Compound & Symmetry & Case & Functional & Remark & Result & observed \\
\hline
Mn$_{3}$CuPtNi$_{7}$ & No. 47 & - & DFT (PBEsol) & - & magnetic moment per atom 1.1 μ_B/atom & - \\
Co$_{2}$MnGa & No. 123 & P4/mmm ordering, 33% unlike pairs & DFT (PBEsol) & - & electronic DOS in a window of about ±0.4 eV centered on the Fermi energy 0.707 states/eV per atom; spin polarization around the Fermi energy 61.12 %; highest spin magnetic moment among all atomic sites 2.614 μ_B; energy relative to the Fm-3m ordering 68.29 meV per atom & Co2MnGa (L21, Fm-3m): ordered moment = 3 μB (for Mn) \\
In$_{8}$Bi$_{2}$AsP$_{3}$ & No. 6 & - & DFT (PBEsol) & - & V/N 25 A^3/atom & - \\
Fe$_{5}$Co$_{2}$Pt & No. 160 & (0001)-plane biaxial strain: +3% & CHGNet 0.3.0 (machine-learned potential) & - & energy difference ΔE with respect to the unstrained lattice 15.80 meV per atom; average in-plane stress (σ$_{xx}$ + σ$_{yy}$)/2 (tensile > 0) 6.682 GPa & - \\
Ag3VO4 & Imm2 & - & DFT (PBEsol) & - & calculated band gap E$_{g}$ 0.5 eV & - \\
TiTaNbCo & F-43m & on the lattice of TiTaMoCo & r2SCAN meta-GGA & - & calculated band gap E$_{g}$ 0.0 eV & - \\
CsRbCa2Bi2 & P4mm & - & DFT (PBEsol) & - & elastic stiffness c33 26.41 GPa; elastic stiffness c44 5.94 GPa; ν$_{VRH}$ 0.279; aggregate compressional wave velocity V$_{P}$ 2.509 km/s; polycrystalline transverse sound velocity 1.390 km/s; θ$_{D}$^el 131.8 K & - \\
La$_{2}$SeH$_{4}$ & No. 166 & - & DFT-LDA & doubtful: it includes the strain energy of another functional's geometry & formation energy per atom -1.1 eV/atom & - \\
Hf$_{3}$Cr$_{2}$In$_{3}$ & No. 71 & FM & r2SCAN meta-GGA & - & electronic DOS in a window of about ±0.4 eV centered on the Fermi energy 0.647 states/eV per atom; spin polarization around the Fermi energy -33.25 %; highest spin magnetic moment among all atomic sites 2.662 μ_B & - \\
Sc$_{6}$O$_{6}$SeS$_{2}$ & No. 162 & - & MACE-MPA-0 (machine-learned potential) & - & arithmetic mean of the Voigt and Reuss shear moduli 74.96 GPa; aggregate Young's modulus Y (VRH) 188.3 GPa; elastic stiffness c11 228.2 GPa; elastic stiffness c12 88.23 GPa; elastic stiffness c13 76.25 GPa; elastic stiffness c33 219.5 GPa & - \\
Pb$_{2}$MgSbBi & No. 36 & using the Ca$_{2}$MgSbBi cell parameters & DFT (PBEsol) & - & ⟨d$_{NN}$⟩ 3.023 Å; mean first-shell distance ⟨R⟩ for the Pb site 3.537 Å & - \\
Li$_{2}$SiSe$_{3}$ & No. 36 & - & r2SCAN meta-GGA & - & mass density 3.359 g/cm3; ⟨d$_{NN}$⟩ 2.344 Å; lattice parameter a 12.21 Å; b-axis lattice constant 7.110 Å; lattice parameter c 6.353 Å; mean distance d$_{avg}$ of the 4 nearest atoms from the Li site 2.565 Å & - \\